Simulation summary

Task: estimate the r2SCAN result for monoclinic Al₈Mo₃ (C2/m, #12) (r2SCAN-optimized geometry with lattice parameters b < a < c) (remark: its Fermi surface is small, so slight doping could change this greatly; it has a gap, or nearly one, in some functional, so may be no metal).
Answer: average Fermi velocity 2.47 ×10⁵ m/s

Task: estimate the LAK with a full core hole on r2SCAN geometries result for an O atom (of a hydroxyl; neighbours Zn at 1.94 Å (which has 4 O), Zn at 2.11 Å (4 O), In at 2.30 Å (6 O); H at 0.975 Å; 0.98 Å from the defect) at interstitial H (charge +1; as a hydroxyl; nearest metals Zn at 2.3 Å, Zn at 2.5 Å, Zn at 2.5 Å, In at 2.6 Å and In at 2.7 Å) in amorphous oxide with a metal composition of In:Ga:Zn = 3:1:2 (remark: such values missed their lab check; a learned potential made the glass).
Answer: O K-edge absorption onset shift relative to the same atom without the defect 2.04 eV and O K-edge absorption centroid shift relative to the same atom without the defect 0.98 eV

Q: What does B2GP-PLYP-D3(BJ)//ωB97X-D3(BJ) give for gaseous IrF4⁺ (triplet, cation of: iridium tetrafluoride) (remark: a ground state's spin is unsure)?
A: The E_elec(S = 2) − E_elec(S = 1) is 0.28 eV and the E(singlet) − E(triplet) is 0.41 eV.

Q: What does RPBE//rev-vdW-DF2 give for MoOI₄(ads) → MoI₄(ads) + O(ads) on Si-terminated tetragonal MoSi₂(112) (remark: this method puts whole depositions too far uphill; the surface itself rearranges)?
A: The reaction energy E_rxn, non-interacting separate adsorbates is 0.05 eV.

Task: estimate the r2SCAN+rVV10 result for an inhibitor layer of trimethoxy(propyl)silane (bound by Si(nPr)(OMe)3 → SiC5H13O2* + CH3O*) on TiN(100) (clean surface) (grafting density 0.6 molecules/nm², 1.78 nm² simulation cell) (remark: its electronic state is in doubt).
Answer: projected vdW area of the molecules per unit surface area, overlaps counted once 0.35, diameter of the largest opening between the molecules 9.2 Å and average layer height above the surface, taken at the molecules' uppermost atoms 4.5 Å

Task: estimate the r2SCAN + Boltzmann transport result for RhSi (Pnma) (remark: this method missed its lab check).
Answer: a-axis phonon-limited resistivity at 673 K 555 μΩ-cm, phonon-limited electrical resistivity along b at 673 K 59.5 μΩ-cm, electrical resistivity due to phonon scattering at 673 K, current along c 166 μΩ-cm and direction-averaged phonon-limited resistivity at 673 K 122 μΩ-cm

Task: estimate the PBE0-D3(BJ) result for gaseous [InFCl2]2.
Answer: dipole moment μ 0.02 D, HOMO level -9.59 eV, theoretical ε_LUMO − ε_HOMO 6.47 eV, zero point energy 24.3 kJ/mol, S⦵(298 K) 481 J/(mol K) and strongest IR band position (harmonic) 435 1/cm

Task: estimate the LAK ΔSCF on r2SCAN geometries result for a Ga atom (neighbours O at 1.88, 1.93, 1.93 and 2.14 Å; H at 1.55 Å; nearest metal Ga at 2.88 Å; 1.55 Å from the defect) at an O vacancy holding one H (charge -1; as H on metal; the missing O was bonded to 3 Ga; nearest metals Ga at 1.6 Å, Ga at 1.8 Å, Ga at 2.1 Å, Ga at 3.4 Å and Ga at 3.4 Å) in amorphous Ga-Zn oxide (Ga:Zn = 5:1) (remark: not checked against measurements; a learned potential made the glass; metals trap two of the electrons, and in HSE06 such forms are almost never as stable as charge +1; without the cell's charged background, about 0.2 eV higher per unit of positive charge).
Answer: Ga 2p BE shift vs. mean Ga BE of the defect-free film -0.77 eV

Q: What does RPBE give for B at a Σ = 13 (314̄0)[0001] symmetric tilt GB in hexagonal close-packed Ru (Γ = 1/0.83 atoms/nm²) (remark: only its sign in r2SCAN was checked against measurements; the host has moments that may be an artifact)?
A: The Rice-Wang embrittlement energy per solute atom, signed negative for embrittlers and positive for cohesion enhancers, solute at its lowest-energy site on either fracture surface is 0.12 eV.

Q: What does PBEsol ΔSCF on r2SCAN+rVV10 geometries give for a C atom (in C2H4O2; bonded to 3 H and C) of reacted acetic acid (turned into C3H7O2 (with CH3 from the slab, on Si)) on amorphous SiO₂ with 4.1 Si-CH₃ groups/nm² (coverage 0.69 × 10¹⁴ cm⁻²) (remark: its lab check passed, but had no case like this; one small patch, and a learned potential made the glass; other products may be lower)?
A: The C 1s binding energy (referenced to the vacuum level of the adsorbate-free surface, calibrated to one measured line) is 289.57 eV.

Q: What does r2SCAN + Boltzmann transport give for Al-terminated L12 Al3Sc(100) with one adsorbed H atom per cell (134 Å² surface cell) (remark: this method missed its lab check on pure metals)?
A: The diffuse scattering fraction 1 - p (0 for specular scattering) is 0.115, the Δρ·d per surface, thick-film limit is 3.08 μΩ cm nm, the diffuse electron scattering cross section per defect is 12.9 Å² and the increase in ρt over the clean surface, normalized to 1 defect per nm² is 3.45 μΩ cm nm.

Task: estimate the rev-vdW-DF2 result for cyclo[CH(SiH₂)CHCHCHCH]* to cyclo[CH(SiH)CHCHCHCH]* + H* over Si-terminated C54-TiSi₂(111) (remark: not checked against measurements).
Answer: reaction energy E_rxn, non-interacting separate adsorbates -0.30 eV

Task: estimate the HSE06-D3(BJ)//r2SCAN+rVV10 result for the reaction H* + H* → H2(g) (recombinative desorption) with one atom from each of two neighbouring top atoms that aren't dimerised (SiH-H and SiH-H) on H-terminated Si(001)-(2×1) under +1.5% biaxial strain (surface supercell of 2.44 nm²) (remark: not checked against measurements).
Answer: E_rxn to fully separated products 0.25 eV, E_rxn, adsorbed final state, no desorption 0.22 eV and desorption energy of the gaseous product 0.03 eV

Task: estimate the r2SCAN result for an O atom (bonded to 4 Zn; 2.08 Å from the defect) at interstitial H (charge +1; as a hydroxyl; nearest metals Zn at 2.3 Å, Zn at 2.4 Å, Zn at 2.5 Å, Zn at 2.6 Å and In at 2.7 Å) in amorphous oxide with a metal composition of In:Ga:Zn = 1:1:4 (remark: not checked against measurements; a learned potential made the glass; without the cell's charged background, about 0.2 eV higher per unit of positive charge; with the core hole its sign may differ).
Answer: initial-state O 1s binding energy relative to the average for oxygen in the defect-free film -0.47 eV and ΔEB(O 1s, initial state) with respect to the same site in the defect-free cell 0.11 eV

Q: What does harmonic transition-state theory on rev-vdW-DF2 give for the elementary step BH₂I* + * → BHI* + H* on Mo(321) (remark: this method missed its lab check on barriers)?
A: The log10 of the forward rate coefficient in s⁻¹ at 200 °C is 7.1, the log10 of the forward rate coefficient in s⁻¹ at 300 °C is 8.2, the log10 of the forward rate coefficient in s⁻¹ at 400 °C is 8.9, the log10 of the reverse rate coefficient in s⁻¹ per surface site at 300 °C, for unit coverages of the reacting species is 8.5 and the log10 of the probability of reaction per surface impingement from the gas at 300 °C is 0.0.

Q: What does HSE06 (partly with r2SCAN force constants) + T-matrix and Boltzmann transport give for Co on the In site in bixbyite In₂O₃ (Ia3̄, #206) (1 × 10²⁰ cm⁻³ neutral defects on S₆ indium sites) (remark: the same calculation in r2SCAN missed its lab check)?
A: The average rate of phonon scattering by defects at 0.5 THz is 0.011 ns⁻¹, the average rate of phonon scattering by defects at 1 THz is 0.16 ns⁻¹, the average rate of phonon scattering by defects at 1.5 THz is 0.73 ns⁻¹, the average rate of phonon scattering by defects at 2 THz is 2.4 ns⁻¹, the average rate of phonon scattering by defects at 3 THz is 24 ns⁻¹ and the average rate of phonon scattering by defects at 4 THz is 33 ns⁻¹.

Task: estimate the ωB97M-V//ωB97X-D3(BJ) result for the gas-phase dissociation Ta(O)H(OiPr)2⁻ → TaH(OiPr)2 + O⁻ (remark: not checked against measurements; a ground state's spin is unsure; the ion is at best metastable; a dipole-bound anion wouldn't show in this basis).
Answer: D(0 K) 6.86 eV

Task: estimate the r2SCAN result for Cu on the Hf site in m-HfO₂ (ground-state configuration in each charge state) (remark: the spin is unsure; the supercell may bias an open shell's anisotropy; not checked against measurements).
Answer: P_min (q = -1, EF at VBM), lowest principal value of the elastic dipole tensor Pij (P > 0 for expansion) -9.4 eV, intermediate principal double-force moment of the defect (elastic dipole, positive = expansive), charge -1, Fermi level at the top of the valence band -2.0 eV and largest principal value of the elastic dipole tensor in charge state -1 with the Fermi level at the VBM (positive for lattice expansion) 2.4 eV

Q: What does HSE06 give for wurtzite GaN alloyed with Zn and Nb at 33.3% and 16.7% of the cation sites, respectively (fully relaxed Ga₂₄Zn₁₆Nb₈N₄₈ supercell, one special quasi-random structure) (remark: this method missed its lab check)?
A: The theoretical band-gap energy (counting any defect levels) is 2.00 eV.

Q: What does rev-vdW-DF2 give for an ordered monolayer of the thiol C11H22S (R-SH → RS* + ½ H2, R = undec-10-enyl) on bare Cu(111) (3.64 molecules per nm², 1 per cell) (remark: this kind of calculation missed its lab check; without the metal adatoms that real thiolates bind; such changes were mostly too negative)?
A: The Φ_coated − Φ_uncoated is -0.79 eV.

Q: What does r2SCAN+rVV10 with HSE06 band edges give for Zr on the Mo site in alpha-MoTe₂ (each chemical potential set to the energy per atom of the pure element) (remark: not checked against measurements)?
A: The ΔHf (EF = E_VBM + Eg/2) is -1.32 eV and the favored charge state for the Fermi level at the gap center is -1 e.

Q: What does RPBE ΔSCF on r2SCAN+rVV10 geometries give for a surface Ta atom (bonded to 5 N, and to N of the adsorbate; 0.6 Å below the adsorbate-free surface's top heavy atom; one of 2 alike) beside intact adsorbed SiMe2(NMe2)2 on distorted, bare (100) slab of cubic TaN (coverage 0.65 × 10¹⁴ cm⁻²) (remark: its lab check passed, but had no case like this; the thin slab distorts; the surface is metastable, as it has a lower form; partly dissociated, with a bond stretched by over 18%; the slab is probably too thin, so it may be 0.4 eV off; its calibration, in a metal, may not carry over)?
A: The binding energy of the Ta 4f7/2 photoemission line (zero at the Fermi level, calibrated using one measured line) is 23.70 eV.

Q: What does PW6B95-D3(BJ)//ωB97X-D3(BJ) give for the metathesis reaction TaF₅ + SiH₂I₂ → TaF₄I + SiH₂FI in the gas phase (remark: not checked against measurements)?
A: The Δ‡H at 298 K (singlet PES, referenced to separated reactants) is 34.4 kJ/mol.

Q: What does transition-state theory on r2SCAN+rVV10 give for MoCl5 adsorbed on a full inhibitor layer of butylphosphonic acid (bound by BuPO3H2 + OH* → PC4H10O3* + H2O; 1.4 per nm²) on OH-terminated a-WO₃ (4.1 OH/nm²) as a model for tungsten native oxide (surface cell area 1.46 nm², p = 10 Pa) (remark: not checked against measurements; one patch of a glass that a learned potential made; with estimated vibrations)?
A: The log₁₀ of the equilibrium fractional surface coverage of the undissociated molecule at 400 °C, reactions excluded is -6.8.